OFR2 gives a V₂Ru(112̄0) slab (P3̄m1, no. 164) (8.4 Å thick film) a theoretical energy band gap of 0.00 eV. MS-B86bl gives the (110) surface of AuCuIn (I4mm) (9.6 Å film) (remark: doubtful) an electronic DOS in a window of about ±0.2 eV centered on the Fermi energy of 0.309 states/eV per atom.